First-principles data

Calculations on Zr3Se4 in C2/m with DFT (PBEsol) yield a lowest ω_opt(Γ) (< 0 if imaginary) of 83.25 cm⁻¹.

Calculations on NaLuPo2 in R-3m with DFT (PBEsol) yield a lowest ω_opt(Γ) (< 0 if imaginary) of 68.99 cm⁻¹, an average ε_∞ of 9.566 and a static refractive index n(0) averaged over directions of 3.093.

With DFT (PBEsol), we obtain for Pb5SnTe6 in C2/m a lowest ω_opt(Γ) (< 0 if imaginary) of 34.35 cm⁻¹.

With PET-MAD-S 1.6 (machine-learned potential), we obtain for Ba3Al4 in Immm a lowest ω_opt(Γ) (< 0 if imaginary) of 52.07 cm⁻¹.

Calculations on CrMoCN in P-3m1 with DFT (PBEsol) yield a lowest ω_opt(Γ) (< 0 if imaginary) of 140.3 cm⁻¹.

With DFT (PBEsol), we obtain for Pt5PdGe2Si in Amm2 a lowest ω_opt(Γ) (< 0 if imaginary) of 52.73 cm⁻¹.

Calculations on TaNb6Ru7 in C2/m with PET-OMat-S (machine-learned potential) yield a lowest ω_opt(Γ) (< 0 if imaginary) of 43.27 cm⁻¹.

Calculations on Ti5CN4 in I4/mmm with DFT (PBEsol) yield a lowest ω_opt(Γ) (< 0 if imaginary) of 168.7 cm⁻¹.